orthorhombic PbGeSi2O8 [Immm, #71]
functional: PBEsol
lowest optical phonon at the zone centre (negative if imaginary): 91.13 cm⁻¹
mean electronic relative permittivity: 4.659
mean lattice thermal conductivity at 300 K: 7.250 W/(m K)
mean lattice thermal conductivity at 300 K with a single isotope of each element: 7.309 W/(m K)
long-wavelength refractive index (mean over directions): 2.159

tetragonal InBN2 [P-4m2, #115]
functional: PBEsol
energy of formation: -0.11 eV/atom

Al2B2P3Sb [R3m]
functional: PET-OMAD-S (machine-learned potential)
lowest optical phonon at the zone centre (negative if imaginary): 65.76 cm⁻¹

triclinic GaAgP2Se5S [P1, #1]
functional: HSE06+D3
volume: 23.6 Å³/atom

Zr2PdAs3 [P-4m2]
functional: HSE06
density of states within about 0.4 eV of the Fermi level: 0.328 states/eV per atom

HgBe3S3Se [R3m]
functional: HSE06
computed smallest direct gap: 2.233 eV

Eu2FeH6 [Fm-3m], -0.5% biaxial strain in the (001) plane
functional: LC-ωPBE
largest spin moment on one atom: 6.854 μB
energy relative to the unstrained cell: 0.236 meV/atom
mean in-plane stress, positive in tension: -0.749 GPa

tetragonal Co2RuScC [P4/mmm, #123]
functional: PBEsol+SOC
density of states within about 0.2 eV of the Fermi level: 0.429 states/eV per atom
largest spin moment on one atom: 0.532 μB
largest orbital moment on one atom, in size: 0.008 μB